Task: estimate the r²SCAN result for rhombohedral LaMg2Au2Zn2 (R-3m).
Answer: real part of the relative permittivity at 633 nm -6.0 and imaginary permittivity ε″ at 633 nm 12

Q: What does r2SCAN+rVV10 give for orthorhombic ScTe3 (Cmcm)?
A: The real part of the relative permittivity at 633 nm is -0.66 and the imaginary permittivity ε″ at 633 nm is 11.

Q: What does r²SCAN give for La2Co2Si (C2/c)?
A: The real part of the relative permittivity at 633 nm is 1.4 and the imaginary permittivity ε″ at 633 nm is 29.

Task: estimate the r²SCAN result for Ta5Ga3B (P63/mcm).
Answer: real part of the relative permittivity at 633 nm 6.7 and imaginary permittivity ε″ at 633 nm 23

Task: estimate the r²SCAN result for SrMg2Zn9 (R-3m).
Answer: real part of the relative permittivity at 633 nm -13 and imaginary permittivity ε″ at 633 nm 38

Q: What does r²SCAN give for monoclinic Mg4Au2Ga5 (P2/m)?
A: The real part of the relative permittivity at 633 nm is -25 and the imaginary permittivity ε″ at 633 nm is 20.

Q: What does r²SCAN give for tetragonal Ba3Ca12Mg (P4/mmm)?
A: The real part of the relative permittivity at 633 nm is -8.3 and the imaginary permittivity ε″ at 633 nm is 6.1.

Task: estimate the r²SCAN result for Ba2Mg6Al3 (P-62m).
Answer: real part of the relative permittivity at 633 nm -2.3 and imaginary permittivity ε″ at 633 nm 15

Q: What does r2SCAN+rVV10 give for monoclinic Li2ZrGeTe4 (P2/m)?
A: The real part of the relative permittivity at 633 nm is 8.7 and the imaginary permittivity ε″ at 633 nm is 9.6.

Q: What does r²SCAN give for Sc2SiSb (Cmcm)?
A: The real part of the relative permittivity at 633 nm is 8.0 and the imaginary permittivity ε″ at 633 nm is 16.

Task: estimate the r²SCAN result for cubic MgTiPtCu (F-43m).
Answer: real part of the relative permittivity at 633 nm -2.8 and imaginary permittivity ε″ at 633 nm 18

Q: What does r2SCAN+rVV10 give for orthorhombic BaAg2AsSe4 (I222)?
A: The real part of the relative permittivity at 633 nm is 7.3 and the imaginary permittivity ε″ at 633 nm is 9.3.

Q: What does r²SCAN give for tetragonal Sc2MgAg2 (P4/mbm)?
A: The real part of the relative permittivity at 633 nm is -6.9 and the imaginary permittivity ε″ at 633 nm is 14.

Task: estimate the r²SCAN result for Y2Pd3Al (P63/mmc).
Answer: real part of the relative permittivity at 633 nm -4.9 and imaginary permittivity ε″ at 633 nm 22

Q: What does r²SCAN give for BaPdAlSi2 (I-4m2)?
A: The real part of the relative permittivity at 633 nm is 6.5 and the imaginary permittivity ε″ at 633 nm is 18.

Q: What does r²SCAN give for cubic MgZrPt2 (Fm-3m)?
A: The real part of the relative permittivity at 633 nm is -4.0 and the imaginary permittivity ε″ at 633 nm is 6.2.

Q: What does r²SCAN give for tetragonal Dy5Tl3 (I4/mcm)?
A: The real part of the relative permittivity at 633 nm is -3.4 and the imaginary permittivity ε″ at 633 nm is 11.

Q: What does r²SCAN give for TiMo3 (P21/m)?
A: The real part of the relative permittivity at 633 nm is -2.8 and the imaginary permittivity ε″ at 633 nm is 31.

Task: estimate the r²SCAN result for orthorhombic MgAu2Al2 (Pmmn).
Answer: real part of the relative permittivity at 633 nm -6.2 and imaginary permittivity ε″ at 633 nm 19

Q: What does r²SCAN give for MgCoRhAl (F-43m)?
A: The real part of the relative permittivity at 633 nm is -8.4 and the imaginary permittivity ε″ at 633 nm is 25.

Task: estimate the r²SCAN result for tetragonal ScCoC2 (P4/nmm).
Answer: real part of the relative permittivity at 633 nm -0.86 and imaginary permittivity ε″ at 633 nm 19

Task: estimate the r²SCAN result for cubic ZrTaCr4 (F-43m).
Answer: real part of the relative permittivity at 633 nm 3.7 and imaginary permittivity ε″ at 633 nm 48

Q: What does r²SCAN give for LaRuZnGa2 (P4/mmm)?
A: The real part of the relative permittivity at 633 nm is 8.7 and the imaginary permittivity ε″ at 633 nm is 13.

Q: What does r²SCAN give for tetragonal CuAu2GeSe4 (I-4)?
A: The real part of the relative permittivity at 633 nm is 3.1 and the imaginary permittivity ε″ at 633 nm is 5.7.